r²SCAN gives Cu2Se3 (space group No. 43) an average net Bader charge per Cu atom of 0.52 e and an average net Bader charge per Se atom of -0.35 e. r²SCAN predicts that Y2Au3ZnAl4 (space group No. 115) has an average net Bader charge per Y atom of 1.75 e, an average net Bader charge per Au atom of -2.95 e, an average net Bader charge per Zn atom of -0.78 e and an average net Bader charge per Al atom of 1.53 e. r²SCAN predicts that Ca2NiSn3 (space group No. 69) has an average net Bader charge per Ca atom of 1.42 e, an average net Bader charge per Ni atom of -0.63 e and an average net Bader charge per Sn atom of -0.73 e. r²SCAN predicts that Cu5Al (space group No. 189) has an average net Bader charge per Cu atom of -0.33 e and an average net Bader charge per Al atom of 1.66 e. r²SCAN gives ScPd4Au4 (space group No. 139) an average net Bader charge per Sc atom of 1.72 e, an average net Bader charge per Pd atom of -0.10 e and an average net Bader charge per Au atom of -0.33 e. r²SCAN gives VFe2Rh (space group No. 123) an average net Bader charge per V atom of 1.01 e, an average net Bader charge per Fe atom of 0.05 e and an average net Bader charge per Rh atom of -1.10 e. r²SCAN gives Y3Cu2 (space group No. 127) an average net Bader charge per Y atom of 1.18 e and an average net Bader charge per Cu atom of -1.77 e. r²SCAN predicts that Ni5ZnAl4 (space group No. 123) has an average net Bader charge per Ni atom of -1.56 e, an average net Bader charge per Zn atom of 0.20 e and an average net Bader charge per Al atom of 1.90 e. r²SCAN predicts that CsLiN2H4S2O6 (space group No. 2) has an average net Bader charge per Cs atom of 0.92 e, an average net Bader charge per Li atom of 0.91 e, an average net Bader charge per N atom of -1.38 e, an average net Bader charge per H atom of 0.45 e, an average net Bader charge per S atom of 3.89 e and an average net Bader charge per O atom of -1.45 e. r2SCAN+rVV10 predicts that KNaCe2Se4 (space group No. 10) has an average net Bader charge per K atom of 0.79 e, an average net Bader charge per Na atom of 0.87 e, an average net Bader charge per Ce atom of 1.81 e and an average net Bader charge per Se atom of -1.32 e. r2SCAN+rVV10 predicts that AmTl9Po6 (space group No. 87) has an average net Bader charge per Am atom of 1.35 e, an average net Bader charge per Tl atom of 0.32 e and an average net Bader charge per Po atom of -0.70 e. r²SCAN gives BaIr4Sn6 (space group No. 121) an average net Bader charge per Ba atom of 1.22 e, an average net Bader charge per Ir atom of -1.11 e and an average net Bader charge per Sn atom of 0.54 e. r²SCAN predicts that Ag2ZrS3 (space group C2/m) has an average net Bader charge per Ag atom of 0.41 e, an average net Bader charge per Zr atom of 2.16 e and an average net Bader charge per S atom of -1.00 e. r²SCAN predicts that K4ZnF6 (space group No. 167) has an average net Bader charge per K atom of 0.88 e, an average net Bader charge per Zn atom of 1.47 e and an average net Bader charge per F atom of -0.83 e. r²SCAN predicts that Pt2Ge (space group No. 129) has an average net Bader charge per Pt atom of -0.38 e and an average net Bader charge per Ge atom of 0.77 e. r²SCAN predicts that cubic carnegieite NaAlSiO4 has an average net Bader charge per Na atom of 0.90 e, an average net Bader charge per Al atom of 2.59 e, an average net Bader charge per Si atom of 3.34 e and an average net Bader charge per O atom of -1.71 e. r2SCAN+rVV10 gives C20H22CuO4 (space group No. 2) an average net Bader charge per Cu atom of 1.19 e, an average net Bader charge per H atom of 0.03 e, an average net Bader charge per C atom of 0.14 e and an average net Bader charge per O atom of -1.17 e. r²SCAN predicts that Ca2Tc3O8 (space group C2/m) has an average net Bader charge per Ca atom of 1.62 e, an average net Bader charge per Tc atom of 2.02 e and an average net Bader charge per O atom of -1.16 e. r²SCAN gives Ba8MgIn2 (space group No. 71) an average net Bader charge per Ba atom of 0.77 e, an average net Bader charge per Mg atom of -1.70 e and an average net Bader charge per In atom of -2.24 e. r2SCAN+rVV10 gives NaYGe2Br8 (space group P-1) an average net Bader charge per Na atom of 0.87 e, an average net Bader charge per Y atom of 2.09 e, an average net Bader charge per Ge atom of 1.04 e and an average net Bader charge per Br atom of -0.63 e. r²SCAN predicts that ZrTa4Nb5 (space group P4/mmm) has an average net Bader charge per Zr atom of 0.70 e, an average net Bader charge per Ta atom of -0.12 e and an average net Bader charge per Nb atom of -0.05 e. r²SCAN gives ZrRhAs (space group No. 62) an average net Bader charge per Zr atom of 1.62 e, an average net Bader charge per Rh atom of -0.70 e and an average net Bader charge per As atom of -0.93 e. r²SCAN predicts that U3B2C4 (space group No. 71) has an average net Bader charge per U atom of 1.95 e, an average net Bader charge per B atom of 0.90 e and an average net Bader charge per C atom of -1.91 e. r²SCAN gives Au8InSb4 (space group No. 2) an average net Bader charge per Au atom of -0.33 e, an average net Bader charge per In atom of 0.80 e and an average net Bader charge per Sb atom of 0.46 e. r²SCAN predicts that Co5GaAl2B2 (space group No. 127) has an average net Bader charge per Co atom of -0.64 e, an average net Bader charge per Ga atom of 0.19 e, an average net Bader charge per Al atom of 2.09 e and an average net Bader charge per B atom of -0.59 e. r2SCAN+U predicts that AgCuInF6 (space group No. 15) has an average net Bader charge per Ag atom of 0.84 e, an average net Bader charge per Cu atom of 1.44 e, an average net Bader charge per In atom of 2.18 e and an average net Bader charge per F atom of -0.74 e. r²SCAN gives NdFe12B6 (space group No. 166) an average net Bader charge per Nd atom of 1.59 e, an average net Bader charge per Fe atom of 0.26 e and an average net Bader charge per B atom of -0.79 e. r²SCAN predicts that Ca2LaAg3 (space group No. 123) has an average net Bader charge per Ca atom of 1.34 e, an average net Bader charge per La atom of 1.30 e and an average net Bader charge per Ag atom of -1.32 e. r2SCAN+U gives SrMn2O6 (space group No. 162) an average net Bader charge per Sr atom of 1.71 e, an average net Bader charge per Mn atom of 2.06 e and an average net Bader charge per O atom of -0.97 e. r²SCAN gives BaCu4Te3 (space group Cmcm) an average net Bader charge per Ba atom of 1.38 e, an average net Bader charge per Cu atom of 0.18 e and an average net Bader charge per Te atom of -0.70 e. r²SCAN predicts that K2(OH)Cl (space group No. 11) has an average net Bader charge per K atom of 0.85 e, an average net Bader charge per O atom of -1.34 e, an average net Bader charge per H atom of 0.50 e and an average net Bader charge per Cl atom of -0.85 e. r²SCAN gives AgZnInF6 (space group No. 163) an average net Bader charge per Ag atom of 0.83 e, an average net Bader charge per Zn atom of 1.51 e, an average net Bader charge per In atom of 2.18 e and an average net Bader charge per F atom of -0.75 e.